Simulation summary

## HfTeSe in C2/m
r2SCAN+rVV10 results
Pugh's ductility index (B/G): 1.44
longitudinal speed of sound: 2.78 km/s
transverse wave speed c_T: 1.67 km/s
v_m: 1.85 km/s
Θ_D: 181 K
minimal lattice thermal conductivity (k_min): 0.37 W/mK